Simulation summary

Within PBEsol, cubic Hf2Sc2O7 (space group #227) is found to have a vL (polycrystal) of 6.425 km/s, a polycrystalline shear wave velocity of 3.505 km/s and a θD from elastic constants of 511.2 K. rhombohedral InScSb2S6 (space group #160) ((0001) biaxial strain, ε∥ = +3%, ε⊥ = 0) was studied in r2SCAN+rVV10 (remark: without LO-TO splitting), where its highest phonon wavenumber at q = 0 (without LO–TO splitting) equals 311 cm^-1. Within r2SCAN, L12 InPt3 (space group #221) (+1.5% [111] uniaxial strain) is found to have a wavenumber of the lowest-lying optical phonon at the Brillouin zone centre (negative if imaginary) of 93.91 cm^-1. Within BEEF-vdW, tetragonal GaTa4Si (space group #97) (fixed Zr4GaSi cell) is found to have an electronic density of states near the Fermi level (within about 0.2 eV) of 0.669 states/eV per atom. Within HSE06, orthorhombic Ni2CuY6Mg3 (space group #65) is found to have a volume per atom of 24.1 A^3/atom. rhombohedral Al3ZnHf2 (space group #166) was studied in PBEsol, where its wavenumber of the lowest-lying optical phonon at the Brillouin zone centre (negative if imaginary) equals 115.3 cm^-1. Within r2SCAN, cubic ordered Mg0.75Zn0.25Te (space group #215) (+1.5% isotropic strain within the (111) plane) is found to have an E_strain of 3.357 meV per atom and a mean in-plane stress (negative in compression) of 1.087 GPa. Within r2SCAN+D3(BJ), Ga2SbN2As (space group P3m1) is found to have a ΔEf of 0.15 eV per atom. Within r2SCAN-L, orthorhombic Al9WTa2 (space group #69) is found to have a volume per atom of 15.3 A^3/atom. Within r2SCAN, orthorhombic Ag2NaCl3 (space group #71) is found to have a wavenumber of the lowest-lying optical phonon at the Brillouin zone centre (negative if imaginary) of -83.54 cm^-1, a mean high-frequency relative permittivity of 3.518 and a directionally averaged long-wavelength refractive index of 1.876. Within PBEsol, tetragonal Co3TaTi4 (space group #123) is found to have a volume per atom of 13.7 A^3/atom. Within MACE-MPA-0 (machine-learned potential), tetragonal AuRuZrSc (space group #99) is found to have a volume per atom of 18.6 A^3/atom. rhombohedral Zn2Zr3La2 (space group #160) was studied in HSE06, where its ΔEf equals -0.09 eV per atom. Within HISS, 3R-InCuO2 ([11-20], [1-100] shear strain component = +3.6%) is found to have a wavenumber of the lowest-lying optical phonon at the Brillouin zone centre (negative if imaginary) of 127.9 cm^-1. trigonal NbHf3S8 (space group #164) was studied in HISS+SOC, where its computed band gap equals 0.00 eV. Within PBEsol, orthorhombic PbGe2Si5 (space group #25) is found to have a volume per atom of 22.7 A^3/atom.